[r²SCAN+rVV10] short-circuited oxide capacitor of tetragonal BaTiO3 (001) (P4mm) on SrRuO3(001) and under SrVO3(001), both electrodes with SrO termination, 17 cation planes thick, ending in TiO2, cubic perovskite SrRuO3 and cubic perovskite SrVO3 strained to fit the film, abrupt single-domain model, polarized away from the top interface, reached by spontaneous reversal from the opposite polarity, at the interface that the polarization points toward (remark: not checked against measurements): number of contacts per unit area between film Ti and electrode Sr atoms = 25.4 per nm², minimum distance between Ti in the film and Sr in the electrode = 3.40 angstrom, mean interfacial bond length between film Ti and electrode Sr = 3.40 angstrom, number of contacts per unit area between film Ba and electrode Sr atoms = 6.4 per nm², minimum distance between Ba in the film and Sr in the electrode = 3.98 angstrom, mean interfacial bond length between film Ba and electrode Sr = 3.98 angstrom